Q: What does DFT-r2SCAN give for Yb3Zn3Bi4 (space group I-43d, cubic)?
A: The B_0 is 47 GPa.

Q: What does r2SCAN+U give for PrCuO3 (space group Pnma, orthorhombic) (no spin)?
A: The crystallographic density D_x is 6.69 g/cc.

Task: estimate the DFT-r2SCAN result for the (110) facet of BiO2 (bismuth tetroxide) (space group C2/c, monoclinic).
Answer: surface energy 0.65 J/m2

Q: What does r2SCAN+rVV10 give for ordered Ta0.5Nb0.5Sb (space group C2/m, monoclinic)?
A: The E_f is -0.28 eV per atom.